When CsSi<sub>21</sub>As<sub>3</sub> (space group No. 6) is calculated with DFT (r2SCAN), the modulus of elasticity in shear is 24 GPa and the elastic modulus (E) is 61 GPa.